Computed values

Formula, Space group, Theory, Result
Sr₃Pd₃Al₂, "Pnma, #62", r2SCAN meta-GGA, Vzz at the Al nucleus -1.62 ×10²¹ V/m²; quadrupole asymmetry parameter for aluminum 0.81; absolute value of the nuclear quadrupole coupling constant of aluminum 5.75 MHz; highest pure quadrupole resonance frequency of aluminum 1.57 MHz
K₂Na₂SeS, "P4mm, #99", r2SCAN+rVV10, valence-band hole effective mass within the ab plane 1.4 m_0
Ti₅MnRu₆, "Immm, #71", r2SCAN meta-GGA, total magnetic moment per atom 0.32 μB/atom
RuIr₃Ga₄, "I4/mmm, #139", r2SCAN meta-GGA, cell volume per atom 13.7 A^3/atom